{"compound": "Rb2(OH)I", "space_group": "P4mm", "method": "r²SCAN+rVV10", "ΔE_f [eV/atom]": -1.5}
{"compound": "Sr6Mn5O16", "space_group": "Cmce", "method": "r²SCAN+U", "modulus of rigidity [GPa]": 52, "E-modulus [GPa]": 134}
{"compound": "GeSi2O6", "space_group": "P43212", "system": "(113) surface", "method": "DFT (r2SCAN)", "remark": "perhaps lowered by a distortion", "E_surf [J/m2]": 1.7}
{"compound": "CaTiTa2V2Co2Ru3Sb6", "space_group": "P3m1", "method": "DFT (PBEsol)", "magnetization M [μB per atom]": 0.0}
{"compound": "NaLiPdH6", "space_group": "F-43m", "method": "r²SCAN+rVV10", "ΔE_f [eV/atom]": -0.2}
{"compound": "pyrochlore Sc2Si2O7", "space_group": "Fd-3m", "method": "r²SCAN0", "computed smallest direct band-gap energy E_g,dir [eV]": 6.93, "crystallographic density D_x [g/cc]": 4.36, "formation energy with respect to competing phases [meV atom⁻¹]": 73, "experiment": "density = 4.28 g/cm³ (pyrochlore)"}
{"compound": "NaAgIn2Se2S2", "space_group": "R-3m", "method": "DFT (r2SCAN)", "ΔE_f [eV/atom]": -0.8}
{"compound": "Y2Ag7O2Br7Cl2", "space_group": "I4/mmm", "system": "gap: HSE06, wavelength: 198, period: 103, width: 31, height: 154", "method": "Meep, on r²SCAN with the gap of HSE06", "198 nm extinction ratio as a wire-grid polarizer [dB]": 43.5, "transmission of the wire grid at 198 nm [%]": 28}
{"compound": "Hf2Ta2O9", "space_group": "Pma2", "method": "DFT (r2SCAN)", "magnetization M [μB per atom]": 0.0}
{"compound": "V4CP3", "space_group": "P-3m1", "method": "DFT (r2SCAN)", "maximum local magnetic moment [μ_B]": 1.13, "magnetisation μ_0M [T]": 0.00, "magnitude of the spin polarization at the Fermi level [%]": 0.00, "E(lowest non-FM order) − E(FM) [meV per magnetic atom]": -41.2}
{"compound": "MgZr2N3", "space_group": "C2/c", "method": "r²SCAN, for the best-conducting or the mean polarisation", "energy of the lowest-lying plasmon mode for the most conducting or the mean polarization [eV]": 2.03}
{"compound": "Be5ZnAs2Se3", "space_group": "Imm2", "method": "r²SCAN+rVV10", "V/N [Å3/atom]": 17}